Computed values

compound  symmetry  system  functional  remark  magnetic moment [μB per atom]
orthorhombic Cr2MnTeO8  Cmmm, #65  -  PBEsol  not the ground state  0.62
FeAgO2  -  (001) film, thickness ≈ 10 Å, indices referred to the ordered cell  optPBE-vdW  -  0.50
monoclinic Ni2PtFe4Mn(010) surface  Cm, #8  6.8 Å slab  r2SCAN  -  2.22
CuPt3  -  (110) film, approx. thickness: 10 Å, orientation: {100} (parent cubic basis), substitution: Ni for outermost Pt  r2SCAN  -  0.41